Calculated properties

Calculations on orthorhombic MgAg3Sn (Cmcm) with r2SCAN yield a number of electrons in occupied 4d states per Ag atom of 9.9, a mean energy of the filled silver 4d states measured from the Fermi level of -5.23 eV, a number of electrons in occupied 5s states per Sn atom of 1.7, a mean energy of the filled tin 5s states measured from the Fermi level of -7.63 eV, a number of electrons in occupied 5p states per Sn atom of 3.6 and a mean energy of the filled tin 5p states measured from the Fermi level of -3.23 eV.